Simulation summary

compound; case; functional; remark; BDE(0 K) [eV]
dissociation of C₂H into C2 and H in the gas phase; parent molecule: ethynyl radical; ωB97M-V//ωB97X-D3(BJ); not checked against measurements; 4.95